| compound | symmetry | system | theory | remark | largest on-site spin moment [μ_B] |
|---|---|---|---|---|---|
| NiS$_6$F$_2$ | No. 12 | sheet, 2 layers thick | rVV10 | not the ground state | 1.533 |